{"compound": "splitting of surface-bound Al(N(CH₃)₂) into Al and N(CH₃)₂ adsorbates on a Ni₂Al₃(101̄1) slab terminated by a layer of aluminum", "method": "rev-vdW-DF2", "Al-N bond length in the transition state (breaking bond) [Å]": 2.94, "transition-state imaginary-mode wavenumber with immobile slab atoms, sign dropped [1/cm]": 189, "q_ads(TS), net Bader charge [e]": -0.64, "ZPE correction to E_a,fwd [eV]": -0.06}